DFT results

| Compound | Space group | Case | Functional | Energy relative to the unstrained structure [meV atom⁻¹] | Axial stress under uniaxial loading (tensile positive) [GPa] |
|---|---|---|---|---|---|
| Co2P2Zr | P-3m1, trigonal | uniaxial [11-20] strain of +3%, laterally clamped | MACE-MPA-0 (machine-learned potential) | 8.681 | 6.601 |